Cr2 O7 Ti2 (#2) by r²SCAN+U => incompressibility 205 GPa